First-principles data

PBEsol predicts that tetragonal CdBeGe<sub>2</sub>As<sub>4</sub> (#82) has an elastic constant C13 of 49.43 GPa, an elastic constant C33 of 103.6 GPa, an elastic constant C44 of 49.44 GPa, a Poisson's ratio (Hill average) of 0.260, a longitudinal speed of sound in a polycrystal of 4.724 km/s and a transverse speed of sound in a polycrystal of 2.691 km/s.
PBEsol gives hexagonal Al<sub>3</sub>RuW<sub>2</sub> (#194) (remark: without LO-TO splitting) a top optical phonon of 581 cm⁻¹.
r²SCAN+D3(BJ) gives pyrite-type GeN2 (Pa-3) (+1% biaxial strain in the (001) plane) (remark: without LO-TO splitting) a top optical phonon of 980 cm⁻¹.
r²SCAN+rVV10 gives hexagonal Co<sub>2</sub>Ru<sub>3</sub>Mo (#187) a calculated band gap of 0.00 eV.